## an O vacancy near the interface of amorphous SiO2 on β-Ga2O3(-201), 6.1 Å into the β-Ga2O3 from interface 2, at a site bonded to 4 Ga
TASK results
remark: one site in one model; a metastable level in HSE06; the same calculation in HSE06 missed its lab check
ε(+1/0) − E_VBM(β-Ga2O3): 2.02 eV